Calculated properties

Q: What does HSE06 give for Ce substituting for Zr (Ce_Zr) in hafnium zirconium oxide (HfZrO₄) (space group Cmmm, no. 65) (remark: a further charge may be stable; not checked against measurements)?
A: The lowest stable defect charge state is -1 e.

Q: What does r²SCAN with HSE06 band edges give for Re substituting for Ga (Re_Ga) in gallium aluminum arsenide (Ga₇AlAs₈) (space group F4̄3m, no. 216) (chemically ordered alloy, 4a site, 4 As neighbors, mean bond length 2.46 Å)?
A: The lowest stable defect charge state is 0.00 e.

Q: What does r²SCAN with HSE06 band edges give for the Au interstitial (Auᵢ) in c-BN (remark: a lower state may be missing; a further charge may be stable; the guest may have taken a host atom's site)?
A: The lowest stable defect charge state is -1 e.

Task: estimate the r²SCAN with HSE06 band edges result for Sn substituting for P (Sn_P) in indium aluminum phosphide (InAl₃P₄) (space group P4̄3m, no. 215) (atomically ordered alloy) (remark: this method missed its lab check).
Answer: lowest stable defect charge state -1 e

Q: What does DD-RSH-CAM give for Pb on Al's site in YAl3N4 (space group Cm) (an ordered alloy, on the 2a site with 4 N neighbours at a mean 1.96 Å) (remark: a charge may not be stable; this method missed its lab check)?
A: The lowest stable defect charge state is -3 e.

Q: What does HSE06 give for the As interstitial (Asᵢ) in zinc blende ZnS (space group F4̄3m, no. 216) (remark: a lower state may be missing; a further charge may be stable; this method missed its lab check)?
A: The lowest stable defect charge state is -1 e.

Task: estimate the DD-RSH-CAM result for Rh on Pb's site in galena (PbS) (space group Fm-3m) (remark: a charge may not be stable; this method missed its lab check).
Answer: lowest stable defect charge state -1 e

Q: What does r²SCAN with HSE06 band edges give for Pt substituting for Si (Pt_Si) in Si₂CN₄ (space group Aea2, no. 41) (remark: the carriers may be the host's own; a charge may not be stable)?
A: The lowest stable defect charge state is -4 e.